r2SCAN predicts that Cs$_{2}$KYNb$_{2}$O$_{8}$ [P3m1] has a heat of formation of -2.84 eV atom⁻¹.

HSE06 predicts that Ti3Ir2CuGaAl2 [Amm2] has a calculated E$_{g}$ of 0.00 eV.